Computed values

intermetallic TiFePt2 (I4/mmm) was studied in HSE12s, where its magnetization M equals 0.88 μ_B/atom. intermetallic GdCd3 (P63/mmc) was studied in PBEsol+SOC, where its magnetization M equals 1.80 μ_B/atom. Within DFT-PBEsol, the (100) surface of CoPt2Cu4 (Immm) (4.0 Å film) is found to have a magnetization M of 0.35 μ_B/atom. A freestanding sheet of titanium manganese selenide (TiMnSe4) (C2/m) (1-layer-thick film) was studied in hybrid DFT (HSE06), where its magnetization M equals 0.53 μ_B/atom.